## hexagonal SrIn3 (space group P63/mmc)
r2SCAN+rVV10 results
net magnetization: 0.00 Bohr magnetons per atom

## natalyite (NaVSi2O6)
r2SCAN+U results
net magnetization: 0.00 Bohr magnetons per atom

## orthorhombic KGd(CO3)2 (space group Pmc21)
r²SCAN results
remark: the magnetic order is undecided
net magnetization: 0.70 Bohr magnetons per atom

## tetragonal Cd2SiS4 (space group I-4)
HSE06 results
net magnetization: 0.00 Bohr magnetons per atom

## triclinic Ca7Pd8InTe8O48 (space group P1)
r2SCANh results
remark: the magnetic order is undecided
net magnetization: 0.01 Bohr magnetons per atom

## In2VO5 (space group Pnma)
r²SCAN results
remark: the magnetic order is undecided
net magnetization: 0.12 Bohr magnetons per atom

## NiMn31N32 (space group I4/mmm)
r²SCAN results
net magnetization: 0.04 Bohr magnetons per atom

## Ta3VCr7Al (space group P3m1)
r²SCAN results
net magnetization: 0.00 Bohr magnetons per atom